When Nb2Ga2Cu3CaO12 (No. 201) is calculated with r2SCAN+U, the energy above hull is 39 meV/atom and the density is 5.98 g/cm³.